Calculated properties

Compound; Space group; System; measured; Functional; Remark; Result
CoAl2; Fddd; -; -; DFT (PBEsol); -; calculated band gap 0.0 eV
TlRbK2Cl4; P2/m; -; -; DFT (PBEsol); -; "transverse speed of sound in a polycrystal 1.650 km/s; elastic Debye temperature 173.0 K"
CsInSe2; C2/c; -; -; r2SCAN meta-GGA; -; volume 39 Å³ per atom
Cs2CrF4; I4/mmm; -; -; r2SCAN+rVV10; not the ground state; largest spin moment on one atom 3.293 μB
Sc2Ag2Cu2InSn; P-4m2; -; -; DFT (PBEsol); -; calculated band gap 0.0 eV
Mo3Mg; Pm-3n; at the lattice parameters of Mo3Zn; -; HSE06 hybrid DFT; -; "Poisson's ratio (Hill average) 0.340; longitudinal speed of sound in a polycrystal 6.530 km/s; transverse speed of sound in a polycrystal 3.217 km/s; elastic Debye temperature 437.7 K"
Nb2CrMn3Ir6; C2/m; -; -; PET-OMat-S (machine-learned potential); without LO-TO splitting; highest zone-center phonon frequency 238 cm⁻¹
tetragonal TiRh; -; shear strain of +4.5% between the [100] and [001] directions; unstrained TiRh (phase not stated): band gap 0 eV (a metal, no gap); HSE12s; -; calculated band gap 0.0 eV
La4O3; I4/mmm; -1% biaxial strain in the (001) plane; -; TPSS; -; density of states within about 0.2 eV of the Fermi level 0.633 states/eV per atom
AuCuIn2Bi4; P3m1; -1% biaxial strain parallel to (0001); -; r2SCAN meta-GGA; -; "lattice constant a 4.483 Å; lattice constant c 12.55 Å; density 10.08 g/cm³; mean distance to the nearest neighbour 2.926 Å; shortest distance from In to its first shell of neighbours 2.958 Å; longest distance from In to its first shell of neighbours 3.524 Å"
YNiAlGa; Cmc21; -; -; r2SCAN meta-GGA; -; formation energy -0.7 eV per atom
MgMnRu2; R-3m; +1.5% biaxial strain parallel to (0001); -; r2SCAN meta-GGA; -; volume 14 Å³ per atom
NaScAs2O7; C2; -; -; BLYP; -; volume 14 Å³ per atom
ordered ZrSe0.5S0.5; C2/c; -; -; DFT (PBEsol); -; density of states within about 0.4 eV of the Fermi level 0.617 states/eV per atom
Sc2TiZnN; P4/mmm; uniaxially strained by -1.5% along [001]; -; r2SCAN meta-GGA; -; "density of states within about 0.2 eV of the Fermi level 0.460 states/eV per atom; energy relative to the unstrained cell 3.083 meV/atom; uniaxial stress, positive in tension -4.156 GPa"
AuSnSb; P3m1; -; -; r2SCAN meta-GGA; -; "density of states within about 0.2 eV of the Fermi level 0.428 states/eV per atom; mean Fermi velocity 11.49 10⁵ m/s; shear modulus (Hill average) 18.58 GPa; Young's modulus (Hill average) 50.67 GPa; elastic constant C11 79.46 GPa; elastic constant C12 44.76 GPa"
MgAg2MoSe4; I-4; -; -; DFT (PBEsol); not the ground state; net magnetic moment 0.2 μB per atom
ZrPd5Ga; P4/mmm; -; -; SG4; -; "elastic constant C33 248.1 GPa; elastic constant C44 85.66 GPa; Poisson's ratio (Hill average) 0.315; longitudinal speed of sound in a polycrystal 5.136 km/s; transverse speed of sound in a polycrystal 2.671 km/s; elastic Debye temperature 354.8 K"
GaAl4BP6; Cm; uniaxially strained by +3% along [010]; -; HSE06 hybrid DFT; -; mean electron effective mass 0.38 electron masses
PtLi7; Fm-3m; -; -; DFT-LDA; doubtful: the k-mesh, or the interpolation on it, may be too coarse; density of states within about 0.2 eV of the Fermi level 0.339 states/eV per atom
Hf3Rh; Pm-3n; -; -; DFT (PBEsol); doubtful: the cell is unstable against strain in DFT; "elastic constant C11 202.8 GPa; elastic constant C12 123.4 GPa; elastic constant C44 -36.96 GPa"
C5H6O2; P21/c; at 1.5 GPa; -; PET-OMAD-S+D3(BJ) (machine-learned potential); -; lowest optical phonon at the zone centre (negative if imaginary) 49.51 cm⁻¹
YAgCuPb; F-43m; -; -; WC; -; lowest optical phonon at the zone centre (negative if imaginary) 102.4 cm⁻¹
Mg7MnO8; P4/mmm; uniaxially strained by +1% along [110]; -; DFT (PBEsol); -; "largest spin moment on one atom 4.372 μB; energy relative to the unstrained cell 0.761 meV/atom; uniaxial stress, positive in tension 2.798 GPa"
NbSi2C3; P3m1; -; -; r2SCAN meta-GGA; -; formation energy -0.2 eV per atom
WHfS2Te2; P-3m1; -; -; r2SCAN+D3(BJ); -; volume 22 Å³ per atom
ZnSc2SnO6; R3; -; -; MACE-MPA-0 (machine-learned potential); without LO-TO splitting; highest zone-center phonon frequency 613 cm⁻¹
GaB4P4Sb; Imm2; -; -; MACE-MPA-0 (machine-learned potential); -; bulk modulus 122 GPa
GaB4As3PSb; P1; at 6 GPa; -; HSE06 hybrid DFT; -; "longest distance from B to its first shell of neighbours 2.248 Å; change in volume -4.356 %"
ordered LaYO2I1.5Br0.5; I4mm; -; -; optB88-vdW; -; mean electron effective mass 1.07 electron masses
W2VS5Te; P3m1; on the lattice of W2ZrS5Te; -; rVV10; -; "elastic constant C13 5.58 GPa; elastic constant C33 33.40 GPa; elastic constant C44 11.24 GPa; largest spin moment on one atom 0.825 μB; Poisson's ratio (Hill average) 0.199"
C2Cl4N3P; Cmcm; at 8 GPa; -; r2SCAN+D3(BJ); -; calculated smallest direct gap 3.528 eV